{"formula": "Ti7MoN8", "sg": "Fm-3m, no. 225", "case": "Ti(2p) photoemission peak, reference: titanium, in space group 194", "xc": "r²SCAN", "binding energy from the Fermi level [eV]": 454.87, "binding energy shift [eV]": 1.07, "initial state part of the shift [eV]": 1.14, "screening part of the shift [eV]": -0.07}
{"formula": "C15 TaCo2", "sg": "Fd-3m", "case": "Ta 4f core level, reference: tantalum, in space group 229", "xc": "r²SCAN", "binding energy from the Fermi level [eV]": 22.34, "binding energy shift [eV]": 0.74, "initial state part of the shift [eV]": 0.76, "screening part of the shift [eV]": -0.02}
{"formula": "Fe3Ge", "sg": "Fm-3m, no. 225", "case": "Fe(2p) photoemission peak, reference: LaFePO, in space group 129", "xc": "r²SCAN", "binding energy from the Fermi level [eV]": 707.03, "binding energy shift [eV]": 0.23, "initial state part of the shift [eV]": 0.15, "screening part of the shift [eV]": 0.08}
{"formula": "AlB2-type CrB2", "sg": "P6/mmm", "case": "Cr 2p core level, reference: chromium, in space group 229", "xc": "r²SCAN", "binding energy from the Fermi level [eV]": 574.57, "binding energy shift [eV]": 0.31, "initial state part of the shift [eV]": -0.26, "screening part of the shift [eV]": 0.56}